Compound; Space group; Case; Method; Remark; Result
Sr7Hf(BO3)6; R-3; Al on Hf's site; DFT-HSE06; further charges may be stable; "(-/0) acceptor level above the valence band 0.83 eV; (-/0) acceptor level below the conduction band 5.30 eV"
baddeleyite (zirconium dioxide); -; Cl_O defect; DFT-HSE06; the host may rearrange around Cl_O(+3); "(+/3+) transition level above the valence band 0.55 eV; (+/3+) transition level below the conduction band 4.65 eV"
KBaFeO₃; Cmce, No. 64; (021) surface, outermost layer BaFeO₂, subsurface K, from the bulk band edges; r2SCAN+U; -; electron affinity χ 0.31 eV
HgZnTe₂; P-4m2, No. 115; Te_Zn defect, Δμ at the growth limit of lowest defect ΔHf; r2SCAN+rVV10 with HSE06 band edges; further charges may be stable; ΔHf (EF = E_VBM + Eg/2) 1.41 eV
LaV₀.₇₅Cr₀.₂₅O₃; Pnma, No. 62; disordered solid solution; DFT-HSE06; -; computed bandgap 2.70 eV
Ag₂BiSbS₄; Imma, No. 74; v_S defect, 8h position, fractional coordinates 0, 0.0, 0.75; r2SCAN with HSE06 band edges; "further charges may be stable; By its imaginary polar vibration the perfect crystal would distort at 0 K, and these numbers are for the undistorted form"; "zero-phonon line for hole capture in charge state +1 0.75 eV; Franck-Condon shift dFC for capture of a hole by a center of charge +1 0.42 eV; mean phonon energy of the q → q + 1 hole-capture transition with q = +1 17 meV; lower-bound Huang-Rhys factor for capture of a hole by the defect with charge +1 23.8; crossing-point barrier for nonradiative multiphonon hole capture by the center in charge state +1 0.07 eV"
Y2ZnO4; C2/m; O vacancy, site 4i at 0.08 0 0.65; r2SCAN with HSE06 band edges; further charges may be stable; "(+/2+) double donor level above the valence band 3.59 eV; (+/2+) double donor level below the conduction band 1.04 eV; (0/+) donor level above the valence band 4.16 eV; (0/+) donor level below the conduction band 0.47 eV"
Ba₂LaNb₀.₇₅Bi₀.₂₅O₆; C2/m, No. 12; disordered solid solution; DFT-HSE06; -; computed Eg^SOC 4.07 eV
BiIn₃Te₆; P2₁/m, No. 11; Pb_Bi defect, Δμ at the growth limit of lowest defect ΔHf; r2SCAN+rVV10 with HSE06 band edges; further charges may be stable; ΔHf (EF = E_VBM + Eg/2) -0.05 eV
Cu2CdSnSe2S2; C2; interstitial H, in the growth that favours it most; r2SCAN with HSE06 band edges; -; ΔHf (EF = E_VBM + Eg/2) 1.32 eV
Sr₂.₇Ba₀.₃V₂O₈; R-3m, No. 166; disordered solid solution; DFT-HSE06; The cell didn't keep the structure that is given, since the atoms of one kind of site moved 0.20 Å together, so its values are those of a distorted form; "computed Eg^SOC 5.33 eV; computed direct gap Eg^dir 5.57 eV"
BN; F-43m; Be on B's site next to Si on B's site; DFT-HSE06; -; complex binding energy for Be_B⁻ + Si_B⁺ ⇌ (Be_B–Si_B)⁰ (positive means attraction) 0.87 eV